First-principles data

* ordered Nb$_{3}$In$_{0.25}$Al$_{0.75}$ (#47): r²SCAN shortest Nb–Nb distance 2.49 Å, shortest Nb–Al bond length 2.86 Å, shortest Nb–In bond length 2.94 Å
* AlRuF$_{6}$ (#148): r²SCAN electron effective mass m$_{n}$* (density of states) 36 mₑ, N$_{c}$ at 300 K 5.4e+21 cm⁻³, separation between the lowest conduction band and the next one of the same spin 1.61 eV, exchange splitting between the conduction band minima of the two spin channels 1.32 eV, m$_{h}$ 28 mₑ, m$_{h}$* (DOS) 25 mₑ
* VFe2Ni5 (Fmm2): r²SCAN ω$_{p}$ 3.37 eV, v$_{F}$,rms 2.52 ×10⁵ m/s, λ × ρ$_{0}$ 13.1 ×10⁻¹⁶ Ω m², minimum plasma frequency 3.11 eV, highest plasma frequency ω$_{p}$ in any direction 3.53 eV, ρ × λ (best axis) 11.7 ×10⁻¹⁶ Ω m²
* LaCoRhAs2 (P4/nmm): r²SCAN average partial charge on lanthanum by Bader partitioning 1.57 e, average partial charge on cobalt by Bader partitioning -0.01 e, average partial charge on rhodium by Bader partitioning -0.58 e, average partial charge on arsenic by Bader partitioning -0.49 e